crystal & symmetry & theory & result \\
\hline
K$_{3}$CoO$_{2}$ & #62 & DFT (r2SCAN) & volume per atom 21.3 Å3/atom \\
Cs$_{3}$Ag$_{2}$AuBi$_{2}$(001) surface & #12 & DFT (r2SCAN) & surface energy 0.15 J m⁻² \\